Butylamine adsorbed on clean Ru(0001) (A = 1.01 nm² per cell) was studied in r2SCAN+rVV10, where its closest approach of the molecule's N to any surface Ru atom equals 2.21 Å and its Q<sub>Bader</sub>(adsorbate) equals 0.09 e.